| crystal | space group | case | functional | remark | result | measured |
|---|---|---|---|---|---|---|
| cubic Cr1 F6 K3 | #225 | - | LDA | doubtful: it includes the strain energy of another functional's geometry | formation energy per atom -2.97 eV per atom | Cr1 F6 K3 (phase not stated): formation enthalpy -2977 kJ/mol |
| In2Ga3AlAs6 | P1 | - | PBEsol | doubtful: it relaxed to a cell whose proportions differ from the given one's by over 8% | V/N 24.4 Å^3/atom | - |
| orthorhombic As2 La1 Li1 V1 | #47 | magnetic moments reversed on every other (100) plane | PBEsol | - | V/N 19.1 Å^3/atom | - |
| monoclinic Al1 In1 N4 Sc2 | #10 | - | PET-OMat-S (machine-learned potential) | - | formation energy per atom -1.12 eV per atom | - |
| HfVMo2 | P2/m | - | r2SCAN | - | vt (polycrystal) 2.301 km/s; Debye temperature ΘD from the average sound velocity 304.6 K | - |
| hexagonal Tl | #194 | - | PBE | - | stiffness matrix element C33 48.75 GPa; stiffness matrix element C44 8.03 GPa; Drude ħω_p (rms average over x, y and z) 7.211 eV; basal-plane Drude plasma energy ħω_p 6.687 eV; bare c-axis plasma frequency ωp,c 8.159 eV; (ρλ)_avg over directions 11.62 10⁻¹⁶ Ω m² | C33 54.9 GPa (α-Tl, hcp), C44 7.26 GPa (single crystal, 300 K) |
| cubic Pt3 Sb2 Se2 | #199 | - | MACE-MPA-0 (machine-learned potential) | - | formation energy per atom -0.32 eV per atom | - |
| Cd3ZnS2Se2 | Cmm2 | - | PBEsol | - | formation energy per atom -0.63 eV per atom | - |
| cubic Li1 Mn1 | #221 | - | r2SCAN | not the ground state | mean density of states in a window of roughly ±0.2 eV centred on EF 0.664 states/eV per atom; Fermi velocity averaged over the Fermi surface 5.280 10⁵ m/s; spin polarization near the Fermi level -47.45 %; maximum atom-resolved spin moment 4.180 μ_B | - |
| Bi1 Sb1 Se1 Te2 | - | two-dimensional crystal | HSE06 | - | computed Eg (direct) 1.308 eV | - |
| In2AlGaN4 | Cm | +1% biaxial strain in the (100) plane | PET-OMat-S (machine-learned potential) | - | V/N 13.7 Å^3/atom | - |
| orthorhombic B1 Fe1 Ni1 | #69 | biaxially strained by -2% in the (010) plane | PBE | - | V/N 8.7 Å^3/atom | - |
| tetragonal ordered Hf0.5Zr0.5O2 | #115 | [110] axis strained uniaxially by +1% | PBEsol | - | mean transverse normal strain -0.193 % | - |
| Pb4ZnSnTe6 | P-3m1 | - | r²SCAN+SOC | doubtful: it includes the strain energy of another functional's geometry | formation energy per atom -0.33 eV per atom | - |
| cubic Ga1 Nb1 O6 Sr2 | #225 | - | PBE | - | density ρ 5.697 g cm⁻³; mean nearest-neighbour distance 2.154 angstrom; a-axis length 7.968 angstrom; mean bond length between the Ga site and its 6 nearest neighbours 1.996 angstrom | - |
| YFeO3 | P63/mmc | +3% biaxial strain in the (0001) plane | MACE-MPA-0 (machine-learned potential) | not the ground state | E(ε) − E(0) 11.89 meV/atom; mean in-plane normal stress in the tension-positive convention 4.760 GPa | - |
| hexagonal Al6 Ta1 W1 | #187 | fixed TaWCu6 cell | PBEsol | - | mean density of states in a window of roughly ±0.2 eV centred on EF 0.443 states/eV per atom | - |
| perovskite CdVO3 | Pnma | - | PBEsol | - | formation energy per atom -1.90 eV per atom | - |
| trigonal Al2 Hf1 O6 Zn1 | #164 | - | MACE-MPA-0+D3(BJ) (machine-learned potential) | - | Hill shear modulus 70.90 GPa; VRH-averaged elastic modulus E 180.0 GPa; stiffness matrix element C11 305.9 GPa; stiffness matrix element C12 122.2 GPa; stiffness matrix element C13 62.54 GPa; stiffness matrix element C33 154.4 GPa | - |
| orthorhombic As1 Ga7 P6 | #44 | [100] axis strained uniaxially by +2% | PBE | - | V/N 21.5 Å^3/atom | - |
| rhombohedral Li4 Ni3 O8 Sb1 | #166 | - | PBE+U | - | formation energy per atom -1.80 eV per atom | - |
| Ge1 O2 Ta2 | - | two-dimensional crystal | AM05 | - | mean density of states in a window of roughly ±0.2 eV centred on EF 0.525 states/eV per atom | - |
| tetragonal Li2 O1 Se1 Zn1 | #123 | - | MACE-MPA-0 (machine-learned potential) | - | formation energy per atom -1.35 eV per atom | - |
| WMo3Te8 | Imm2 | at 6 GPa | r²SCAN+rVV10 | - | V/N 23.1 Å^3/atom | - |
| trigonal Mo1 O9 Te2 | #164 | pressure: 9 GPa | PBEsol | - | a-axis length 5.279 angstrom; unit-cell edge length c 6.459 angstrom; density ρ 5.275 g cm⁻³; mean nearest-neighbour distance 1.862 angstrom; shortest O nearest-neighbour distance 1.860 angstrom; maximum distance from O to its first-shell neighbors 1.872 angstrom | - |
| Bi1 S1 Sb1 Te2 | - | two-dimensional crystal | HSEsol | - | ionization potential (IP) 5.51 eV | - |
| tetragonal ordered Cd0.2Mg0.8Se | #119 | - | PBEsol | - | formation energy per atom -1.08 eV per atom | - |
| tetragonal Hf1 O6 Pb2 Zr1 | #123 | pressure: 8 GPa | HSE06@PBE | - | computed Eg (direct) 3.510 eV | - |
| Ba2ZrSnO6 | P4/mmm | - | r2SCAN | - | average electron effective mass 0.32 m_0 | - |
| tetragonal Cu1 K1 N2 V1 | #115 | [110] axis strained uniaxially by +2% | PBEsol | - | mean transverse normal strain -0.256 % | - |
| trigonal ordered MoS0.5Te1.5 | #156 | ordered, space group P3m1, 14% unlike pairs | PET-OMAD-S (machine-learned potential) | doubtful: it includes the strain energy of another functional's geometry | energy per atom referenced to the P3m1-ordered phase with 22% unlike pairs 0.842 meV/atom | - |
| monoclinic Ge1 Nb2 Si3 Ta2 | #6 | (001) biaxial strain, ε∥ = +1.5%, ε⊥ = 0 | PBEsol | - | computed band gap Eg 0.00 eV | - |